When AlGaAsP [Pmm2] (-1.2% biaxial strain in the (010) plane) is calculated with r2SCAN, the unit-cell parameter a is 3.888 Å, the lattice parameter b is 3.963 Å, the cell length c is 11.00 Å, the volumetric mass density is 3.968 g cm⁻³, the mean nearest-neighbour distance is 2.385 Å and the smallest first-neighbour distance of arsenic is 2.420 Å. We ran r2SCAN on monoclinic Mg₃ZnCd₂S₃Se₃ [No. 8] (-1.5% uniaxial deformation along [010]) and found that its unit-cell parameter a is 7.178 Å, its lattice parameter b is 12.18 Å, its cell length c is 7.158 Å, its volumetric mass density is 3.932 g cm⁻³, its mean nearest-neighbour distance is 2.455 Å and its smallest first-neighbour distance of sulfur is 2.358 Å. We ran r2SCAN on monoclinic Ge₆Sn₂Se₇Te [No. 6] (biaxially strained by -1.5% in the (001) plane) and found that its unit-cell parameter a is 9.808 Å, its lattice parameter b is 3.968 Å, its cell length c is 11.18 Å, its volumetric mass density is 5.545 g cm⁻³, its mean nearest-neighbour distance is 2.634 Å and its smallest first-neighbour distance of selenium is 2.544 Å. In the lab, YTaO4 (phase not stated) at ambient pressure shows a density of 7.5 g/cm³ (Nb-activated phosphor). We ran PBE on tetragonal YTaO₄ [No. 115] (at 16 GPa) and found that its unit-cell parameter a is 3.514 Å, its cell length c is 5.223 Å, its volumetric mass density is 8.596 g cm⁻³, its mean nearest-neighbour distance is 2.092 Å, its smallest first-neighbour distance of tantalum is 2.022 Å and its longest center-to-vertex distance in the Ta coordination polyhedron is 2.022 Å. We ran PBE on GaPb3 [P63/mmc] and found that its unit-cell parameter a is 6.842 Å, its cell length c is 5.784 Å, its volumetric mass density is 9.792 g cm⁻³, its mean nearest-neighbour distance is 3.390 Å, its smallest first-neighbour distance of gallium is 3.421 Å and its longest center-to-vertex distance in the Ga coordination polyhedron is 3.489 Å. We ran r2SCAN on orthorhombic Ca₃SiSe [No. 74] (biaxially strained by -2% in the (001) plane) and found that its unit-cell parameter a is 7.271 Å, its lattice parameter b is 11.18 Å, its cell length c is 7.440 Å, its volumetric mass density is 2.497 g cm⁻³, its mean nearest-neighbour distance is 2.841 Å and its smallest first-neighbour distance of silicon is 2.920 Å. We ran PBE+U on monoclinic K₂Co₂Nb₄O₁₃ [No. 12] and found that its unit-cell parameter a is 16.29 Å, its lattice parameter b is 3.916 Å, its cell length c is 9.641 Å and its β (conventional cell) is 99.20 °. We ran PBEsol on orthorhombic ZrSnO₄ [No. 65] and found that its unit-cell parameter a is 6.801 Å, its lattice parameter b is 6.866 Å, its cell length c is 3.212 Å, its volumetric mass density is 6.066 g cm⁻³, its mean nearest-neighbour distance is 2.078 Å and its smallest first-neighbour distance of tin is 2.072 Å.